1. GeSi3 (P-4m2), +1.2% biaxial strain in the (100) plane: r²SCAN strain energy 3.881 meV/atom, mean in-plane stress σ∥ (positive = tensile) 2.468 GPa
2. Tl2Ga2SeTe3 (Fmm2), +2% biaxial strain in the (100) plane: PBE strain energy 2.906 meV/atom, mean in-plane stress σ∥ (positive = tensile) 0.768 GPa